First-principles data

[PBEsol ΔSCF on r2SCAN+rVV10 geometries] fluorinated m-HfO2(-111) at a coverage of 18.3 F atoms nm⁻², Si atom (bonded to 3 H and N; Si-N 1.70 Å) of intact adsorbed trisilylamine, surface coverage 0.76 nm⁻² (remark: not checked against measurements; the surface is metastable, as it has a lower form; a bond of the surface opens): Si 2p3/2 XPS chemical shift vs. the Si atom bonded to 3 H and N in the free SiH3(NSi2H6) molecule = 0.00 eV
[r2SCAN+rVV10] single O atom adsorbed on Au(111): shortest adatom–Au bond length at the global-minimum site = 2.12 Å, vertical adatom height in the most favourable adsorption site, referenced to the clean surface's outermost atom = 1.07 Å, Bader charge q in the most favorable site = -0.83 e, adatom local spin magnetic moment, magnitude, by Hirshfeld analysis at the energetically most favourable site = 0.00 μ_B, energy in the hcp hollow less that in the fcc hollow = 0.284 eV
[DD-PBE0 on r2SCAN geometries] In interstitial in a-Zn2SiO4, E_F halfway between the valence and conduction band edges (remark: not checked against measurements; a learned potential made the glass): charge state with the lowest formation energy = 3 e
[DFT (PBEsol)] OH-terminated amorphous InGaZnO4 (6.9 OH nm⁻²), band of the Ga-O stretch of OH bonded to two Ga (the higher in wavenumber of 2 such; one mode per cell) at the reacting site after the step O-GaMe2* + H2O → O-GaMe(OH)* + CH4 (earlier: GaMe3 binds at O-H and loses Me as CH4), 1.2 nm² supercell (remark: one small patch, and a learned potential made the glass; the product may have lower forms): mean bond distance of the stretching bonds = 1.918 Å
[harmonic transition-state theory on optB88-vdW//rev-vdW-DF2] reaction Ni(iPr-amd)2* → Ni(iPr-amd)* + iPr-amd* on Ni/Si-terminated NiSi(111) precovered with 2.6 Si per nm², 1.54 nm² cell, iPr-amd: N,N'-diisopropylacetamidinate (remark: the same calculation in rev-vdW-DF2 missed its lab check on clean surfaces' barriers; the path may rise further; only an estimate, as no saddle converged; may be too fast, as any rise to the separated fragments isn't counted): common logarithm of the reaction probability per molecule striking the surface from the gas at 300 °C = 0.0
[HSE06 hybrid DFT] interstitial O in amorphous Ga2O3, at a site where it rests at charge 0 as a peroxide ion, with O bonded to Ga at 1.93 Å, Ga at 1.95 Å, and O bonded to Ga at 1.93 Å, Fermi level at the conduction band minimum, against ½O2 (remark: a learned potential made the glass; not checked against measurements, and a related check on crystals missed; a single hole may be bound too weakly; one site in one model; includes a lasting rearrangement of the glass): defect formation energy, q = -1 = -0.23 eV
[HSE06 hybrid DFT] single oxygen vacancy near the interface between (100)-oriented orthorhombic Hf0.5Zr0.5O2 and the amorphous Al2O3 beneath it, a-Al2O3 side, 0.1 Å from interface 2, local coordination 2 Al + 1 Hf + 1 Zr (remark: one site in one model; a broken-symmetry spin state; this method missed its lab check): effective correlation energy U_eff at charge state -1 = 0.32 eV
[HSE06 on r2SCAN geometries] amorphous gallium zinc oxide with an atomic Ga:Zn ratio of 1:1, Zn atom (neighbours O at 1.96, 2.04 and 2.35 Å; H at 1.60 Å; nearest metal Ga at 2.64 Å; 1.6 Å from the defect) at an O vacancy with one H 2.2 Å away (charge -1; as H on metal; the missing O was bonded to 1 Ga and 3 Zn; the metals nearest to the vacant site are Ga at 1.5 Å, Zn at 1.7 Å, Zn at 1.8 Å, Zn at 2.0 Å and Ga at 3.3 Å) (remark: such values missed their lab check; a learned potential made the glass; metals trap two of the electrons): ⁶⁷Zn NMR quadrupolar coupling parameter C_Q = -28.5 MHz, EFG asymmetry parameter η = 0.68
[G0W0@ωB97X-D3(BJ)//ωB97X-D3(BJ)] gaseous InMe2(AsH3), name: (arsine)dimethylindium (remark: not checked against measurements): E_B of occupied level 13 (numbered from the HOMO, degenerate levels grouped) = 23.2 eV, E_B of occupied level 14 (numbered from the HOMO, degenerate levels grouped) = 23.4 eV
[harmonic transition-state theory on optB88-vdW//rev-vdW-DF2] dissociation of adsorbed CH2CHCH2 into adsorbed CH2CHCH and H on Rh(100) (remark: the same calculation in rev-vdW-DF2 missed its lab check on barriers): log10(k_f/s⁻¹) at 200 °C = 9.2, log10(k_f/s⁻¹) at 300 °C = 9.8, log10(k_f/s⁻¹) at 400 °C = 10.2, log10 of the backward rate constant in site⁻¹ s⁻¹ at 300 °C and unit coverages = 8.6
[r2SCAN meta-GGA] wurtzite AlN [P63mc], Mg on Al's site next to a vacancy of Al, net spin 2 μB at charge -2 and 1 μB at charge -3 (remark: the pair isn't bound at some charges; such values missed their lab check): energy released on relaxing charge state -2 from the equilibrium geometry of charge state -3 to its own = 0.50 eV, HR factor, q = -2, starting at the q = -3 geometry = 7.6, effective harmonic phonon energy of the q = -2 potential energy curve in the -2/-3 configuration coordinate diagram = 52 meV, energy released on relaxing charge state -3 from the equilibrium geometry of charge state -2 to its own = 0.63 eV, HR factor, q = -3, starting at the q = -2 geometry = 9.1, effective harmonic phonon energy of the q = -3 potential energy curve in the -2/-3 configuration coordinate diagram = 59 meV
[transition-state theory with Eckart tunneling on PW6B95-D3(BJ)//ωB97X-D3(BJ)] the gas-phase insertion SiH(CH3)3 + SiHCl → CH3SiH(CH3)SiHClCH3 (remark: the same calculation in ωB97M-V missed its lab check on rates; may be far slower at low pressure): log10(k_∞/cm³ molecule⁻¹ s⁻¹) at 100 °C = -23.3, log10(k_∞/cm³ molecule⁻¹ s⁻¹) at 200 °C = -21.6, log10(k_∞/cm³ molecule⁻¹ s⁻¹) at 300 °C = -20.4, log10(k_∞/cm³ molecule⁻¹ s⁻¹) at 400 °C = -19.5